DFT results

Task: estimate the MS0 result for FeNaS2 [C2/m] (remark: not the ground state; doubtful: it relaxed to a cell whose proportions differ from the given one's by over 8%).
Answer: formation energy per atom -0.6 eV/atom

Q: What does DFT-HSE06 give for Al6AuCa [P4/mmm]?
A: The formation energy per atom is -0.3 eV/atom.

Task: estimate the PET-MAD-S 1.6 (machine-learned potential) result for VHfCN [Pmn2_1].
Answer: formation energy per atom -0.9 eV/atom

Task: estimate the DFT-HSE06 result for SnAuSb2 [Cmmm].
Answer: formation energy per atom 0.0 eV/atom

Task: estimate the DFT (LDA) result for ScY2N2 [Cm] (remark: doubtful: it includes the strain energy of another functional's geometry).
Answer: formation energy per atom -1.7 eV/atom

Task: estimate the DFT-r2SCAN result for Cu2MgSe2 [P-3m1].
Answer: formation energy per atom -0.6 eV/atom

Q: What does SCAN+rVV10 give for AgAuGa2Se4 [I-4] (remark: doubtful: it includes the strain energy of another functional's geometry)?
A: The formation energy per atom is -0.4 eV/atom.

Task: estimate the r2SCAN+rVV10 result for Hf2CoCuGe2 [P3m1].
Answer: formation energy per atom -0.6 eV/atom

Task: estimate the DFT (LDA) result for SnMgSSe [C2/m] (remark: doubtful: it includes the strain energy of another functional's geometry).
Answer: formation energy per atom -0.9 eV/atom

Task: estimate the DFT (LDA) result for ordered Sn0.2Ge0.4Si0.4 [Cm].
Answer: formation energy per atom 0.1 eV/atom

Task: estimate the RPA@r2SCAN result for GaLi2BS4 [I-4].
Answer: formation energy per atom -1.2 eV/atom

Q: What does revTPSS give for RuNb3 [Pm-3n] (remark: doubtful: it includes the strain energy of another functional's geometry)?
A: The formation energy per atom is -0.2 eV/atom.